According to PBEsol (partly with r2SCAN force constants) + T-matrix and Boltzmann transport, the La_Si defect in beta-Si₃N₄ (charge state -1, off-site La (interstitial–vacancy-like), free-carrier scattering neglected, defect concentration 1×10²⁰ cm⁻³, directionally averaged) (remark: the same calculation in r2SCAN missed its lab check on dopants that give free carriers; this method makes the pure crystal's conductivity far too high) has a lattice thermal conductivity at 300 K (with only the defect's mass change) of 66.7 W/(m K).
At the HSE06-D3(BJ)//r2SCAN+rVV10 level, the reaction H* + H* → H2(g) (recombinative desorption) at the two atoms of one dimer (Ge-H and Ge-H) on otherwise adsorbate-free Si₀.₅Ge₀.₅(001) 2×1 surface, epitaxially strained to Si (−2.0%) (surface supercell of 2.36 nm²) (remark: not checked against measurements; one random arrangement of the alloy; other bonds change too; the surface rearranged as it relaxed) shows a reaction energy (to the separated products) of 1.19 eV, a reaction energy (to the adsorbed products, before desorption) of 1.08 eV and a desorption energy of the gaseous product of 0.11 eV.
According to r2SCAN on r2SCAN+rVV10 geometries, a free-standing (010) film of 6 cation layers cut from polar orthorhombic (Pca21) HfO2 (polar axis c, at -1.5% biaxial strain, bare) (remark: not checked against measurements) has a surface energy (mean of both faces, relative to the equally strained crystal) of 2.13 J/m2, an energy relative to the bulk monoclinic (P21/c) phase without strain of 656.8 meV per cation, an energy of the equally strained crystal that it was cut from relative to the bulk monoclinic (P21/c) phase without strain of 89.7 meV per cation and a magnitude of the difference between its faces' vacuum levels of 0.00 eV.
At the r2SCAN-D4//ωB97X-D3(BJ) level, the gas-phase dissociative ionization e⁻ + AcOnBu → CH3CH2CH2CH2OCO + CH3⁺ + 2 e⁻ (parent molecule: butyl acetate) shows a thermochemical threshold energy at 0 K of 13.85 eV.